Fe₂NiPt (space group No. 47) (-1.6% (010) biaxial strain) was studied in WC, where its magnetic moment equals 1.56 μB per atom.
DyFe₄Lu (space group No. 216) (-1.2% (001) biaxial strain) was studied in DFT-PBEsol, where its magnetic moment equals 0.10 μB per atom.
FeNiRu₂ (space group No. 12) (-2.4% (001) biaxial strain) was studied in DFT-PBEsol, where its magnetic moment equals 0.49 μB per atom.
Sr2PVO6 (space group P4/mmm) was studied in DFT-PBEsol, where its magnetic moment equals 0.14 μB per atom.
CrNO4 (space group Cmcm) was studied in DFT (LDA), where its magnetic moment equals 0.17 μB per atom.
CuO₆Sn₂Zn (space group No. 146) was studied in DFT (r2SCAN), where its magnetic moment equals 0.10 μB per atom.
Within DFT (LDA), Cr₂MnO₄ (space group No. 227) is found to have a magnetic moment of 0.14 μB per atom. Experimentally, it has a saturation moment per atom of 0.171 μB (spinel, 4 K).
Ca2NiSi2O7 (space group P-421m) was studied in DFT (r2SCAN), where its magnetic moment equals 0.17 μB per atom.
Within DFT-PBE, Fe₂MgO₄ (space group No. 227) (remark: not the ground state) is found to have a magnetic moment of 1.36 μB per atom. As measured, it has a saturation moment per atom of 0.157 μB (spinel).
Ru2FeSn (space group Fm-3m) was studied in DFT (LDA), where its magnetic moment equals 0.98 μB per atom. In the lab, Ru2FeSn (Fm-3m) shows a saturation moment per atom of 0.825 μB (Heusler, 77 K, in a field of 7 kOe).
Within DFT-PBE, Co₇Mn (space group No. 35) (uniaxially strained by +3% along [100], zero transverse strain) is found to have a magnetic moment of 1.76 μB per atom.
Within DFT-PBE, CuMn₂NiSb₂ (space group No. 160) is found to have a magnetic moment of 1.45 μB per atom.
Ti2MnCo (space group P4/mmm) was studied in DFT-PBE, where its magnetic moment equals 0.04 μB per atom.
Within PBE+U, Mn2BiGaO5 (space group P63/mmc) is found to have a magnetic moment of 0.00 μB per atom.
Br₁₀Eu₄Sr (space group No. 166) was studied in PBE+U, where its magnetic moment equals 1.87 μB per atom.
Within DFT-PBE, Cd3CoS4 (space group Amm2) is found to have a magnetic moment of 0.38 μB per atom.
Within DFT-PBE, spinel CoO₄Rh₂ (-0.75% (001) biaxial strain) is found to have a magnetic moment of 0.43 μB per atom.
Within DFT-PBEsol, CuIn2SnO6 (space group P-6m2) (at 20 GPa) is found to have a magnetic moment of 0.09 μB per atom.
An atomically thin sheet of Cl₄MnNi was studied in DFT-PBEsol, where its magnetic moment equals 1.17 μB per atom.
CoFe₂Mn (space group No. 160) (at the lattice parameters of Fe₂CoPt) was studied in DFT-PBE, where its magnetic moment equals 2.50 μB per atom.
Bi2FeAlO6 (space group P4/mmm) was studied in SCAN (remark: doubtful), where its magnetic moment equals 0.47 μB per atom.
CoPt (space group No. 166) (at the lattice parameters of RuCo) was studied in DFT-PBEsol, where its magnetic moment equals 0.00 μB per atom. Measurements on unstrained CoPt (tetragonal, P4/mmm) find a saturation moment per atom of 1.18 μB (low temperature).
Within DFT (r2SCAN), Cu2FeSnS4 (space group I-42m) is found to have a magnetic moment of 0.50 μB per atom.
cubic PbVO3 (space group Pm-3m) was studied in hybrid DFT (HSE06), where its magnetic moment equals 0.20 μB per atom.